HgCd₂F₆ (space group P3̄m1) / DFT-r2SCAN / r2SCAN-calculated ε_inf: 2.88
Rb2Cu2ZrTe4 (space group C222) / DFT-r2SCAN / r2SCAN-calculated ε_inf: 6.33
Ge3SiO8 (space group P21/c) / DFT-r2SCAN / r2SCAN-calculated ε_inf: 3.80
HfGe2MoTe3O2F16 (space group C2) / DFT-r2SCAN / r2SCAN-calculated ε_inf: 3.18
GeOsSe (space group P21/c) / DFT-r2SCAN / r2SCAN-calculated ε_inf: 17.75
Hg3ZnF4 (space group P21/c) / DFT-r2SCAN / r2SCAN-calculated ε_inf: 5.81
SrCa2GeS4 (space group P31) / DFT-r2SCAN / r2SCAN-calculated ε_inf: 5.74
ZnRh2O4 (space group Fd-3m) / DFT-r2SCAN / r2SCAN-calculated ε_inf: 7.17
InAl₂P₃ (space group Cc) / DFT-r2SCAN / r2SCAN-calculated ε_inf: 8.01
C₂O₅F₂ (space group P4₁2₁2) / DFT-r2SCAN / r2SCAN-calculated ε_inf: 2.17
LiSr₂CuAs₂ (space group P6̄m2) / DFT-r2SCAN / r2SCAN-calculated ε_inf: 9.65
Ba₁₆CuAl₆NbSb₈S₄₀ (space group P1) / DFT-r2SCAN / r2SCAN-calculated ε_inf: 5.80
MgReCN (space group P6₃mc) / DFT-r2SCAN / r2SCAN-calculated ε_inf: 12.20
ZrOsIrAl (space group F4̄3m) / DFT-r2SCAN / r2SCAN-calculated ε_inf: 30.59
RbBe2(BO3)F2 (space group R32) / DFT-r2SCAN / r2SCAN-calculated ε_inf: 2.16
HgBeS₂ (space group I4̄2d) / DFT-r2SCAN / r2SCAN-calculated ε_inf: 6.67
Cs₄Li₄CrMo₃O₁₆ (space group P4̄3m) / DFT-r2SCAN / r2SCAN-calculated ε_inf: 2.53
Li₂CdTiTe₄ (space group I4̄2m) / DFT-r2SCAN / r2SCAN-calculated ε_inf: 6.97
Rb₂Y₃BO₄N₂ (space group P6₃/mmc) / DFT-r2SCAN / r2SCAN-calculated ε_inf: 3.67
TlGa₁₁As₁₂ (space group P3m1) / DFT-r2SCAN / r2SCAN-calculated ε_inf: 12.60
SiPSe (space group C2) / DFT-r2SCAN / r2SCAN-calculated ε_inf: 6.80
Na3CuTe2 (space group Ibam) / DFT-r2SCAN / r2SCAN-calculated ε_inf: 5.51
CuBe₂GaTe₄ (space group I4̄) / DFT-r2SCAN / r2SCAN-calculated ε_inf: 8.65
Sc₂Ti₅O₁₃ (space group Cmcm) / DFT-r2SCAN / r2SCAN-calculated ε_inf: 5.25